crystal & case & method & remark & quadrupole coupling eQVzz/h of ¹¹B [MHz] & net spin on the atom (in its Voronoi cell) [electrons] \\
\hline
c-BN & ($\mathrm{O_{N}}$–$\mathrm{V_{N}}$) defect complex, charge +1, spin 1/2, about Cs symmetry, nucleus: B with 4 N at 1.54 to 1.57 Å, 3.92 Å from the atom with the most spin, mean of 2 alike & r2SCAN on HSE06 geometries & this charge is never the stable one & -0.07 & 0.010 \\